Simulation summary

Calculations on the recoil ejection of H from the surface of hydrogen-terminated silicon (111) surface (one H per topmost atom) after uptake of 2.6 HCl per square nanometer (H coordinated to 1 Si of the surface, topmost atom 0.70 Å higher, H kicked straight out along the normal, lateral cell area 1.15 nm², 0 K) with r²SCAN molecular dynamics (remark: this method missed its lab check on differences between elements' cohesive energies; from the kinematics of one elastic head-on hit from behind, so not a sputtering threshold) yield a minimum incident He ion energy to reach the recoil threshold of 5.72 eV, a minimum incident Ne ion energy to reach the recoil threshold of 20.3 eV, a minimum incident Ar ion energy to reach the recoil threshold of 38.3 eV, a minimum incident Kr ion energy to reach the recoil threshold of 78.3 eV, a minimum incident Xe ion energy to reach the recoil threshold of 122 eV and a min. e-beam energy for threshold recoil of 1.69 keV.